Simulation summary

DFT (r2SCAN) run on cubic silicon (Si) (#227), Ti_i at the 30° Shockley partial, Burgers vector 1/6⟨112⟩, line along ⟨110⟩, glide plane (111), core structure: glide set, with its core atoms paired along the line, one defect per 15.4 Å of line (remark: this method missed its lab check) finished: defect–dislocation binding energy for q = +1, positive for attraction = 0.12 eV, defect–dislocation binding energy for q = 0, positive for attraction = 0.20 eV